Computed values

[r2SCAN+rVV10] Ge2SbBiSe5, free-standing 2D crystal (remark: doubtful): CBM depth below vacuum = 4.63 eV